Calculated properties

ZnNb4SiC2 (space group P-6m2, No. 187) by N12 → enthalpy of formation -0.60 eV/atom
W2Al (space group P-3m1) by HSE06 → enthalpy of formation -0.01 eV/atom
Pb3S2Cl2 (space group C2/m, No. 12) by LDA → enthalpy of formation -0.86 eV/atom
AlCuIrHf (space group F-43m, No. 216) by RPA@r2SCAN → enthalpy of formation -0.67 eV/atom
InMn2P2 (space group Cmmm, No. 65) by PET-OMat-S (machine-learned potential) (remark: not the ground state) → enthalpy of formation -0.08 eV/atom
AuSr2 (space group Fm-3m, No. 225) by MS2 (remark: doubtful: it includes the strain energy of another functional's geometry) → enthalpy of formation -0.42 eV/atom
Y2N (space group I41/amd, No. 141) by r2SCAN → enthalpy of formation -1.22 eV/atom
VTaC (space group P31m, No. 157) by r2SCAN+SOC → enthalpy of formation -0.59 eV/atom
CdSn3O4 (space group Amm2, No. 38) by LDA (remark: doubtful: it includes the strain energy of another functional's geometry) → enthalpy of formation -1.39 eV/atom
Al3YSc4N8 (space group R3m, No. 160) by PET-MAD-S 1.6 (machine-learned potential) → enthalpy of formation -1.81 eV/atom
WNbFe (space group Imma) by HSE06 (remark: doubtful) → enthalpy of formation 0.44 eV/atom
ZnScGaSe3Te (space group P1) by MACE-MPA-0+D3(BJ) (machine-learned potential) → enthalpy of formation -0.79 eV/atom
ordered MgS0.2Se0.8 (space group R3m, No. 160) by r2SCAN → enthalpy of formation -1.50 eV/atom
Mg3SrS4 (space group P4/mmm, No. 123) by LDA → enthalpy of formation -1.66 eV/atom
HfCdAu2Se2Te2 (space group Fmm2, No. 42) by BEEF-vdW → enthalpy of formation -0.35 eV/atom
Ni2ZrP2 (space group I4/mmm, No. 139) by PBEsol → enthalpy of formation -0.97 eV/atom
AgCaSi3 (space group I4mm, No. 107) by HSE06 → enthalpy of formation -0.10 eV/atom
Al2La2Y (space group Cmmm, No. 65) by mBEEF → enthalpy of formation -0.30 eV/atom
SiTe2F5 (space group C2/m, No. 12) by r2SCAN+D3(BJ) → enthalpy of formation -2.39 eV/atom
Cs2NbF4 (space group I4/mmm) by r2SCAN-L → enthalpy of formation -2.42 eV/atom
Au7Sn (space group Fm-3m) by MACE-MPA-0 (machine-learned potential) → enthalpy of formation -0.01 eV/atom
Au3AgBr3I (space group Cm, No. 8) by mBEEF → enthalpy of formation -0.28 eV/atom
BeMg3Se4 (space group I-42m) by PBEsol → enthalpy of formation -1.08 eV/atom
YNiSi2 (space group R-3m) by PET-OMat-S (machine-learned potential) → enthalpy of formation -0.78 eV/atom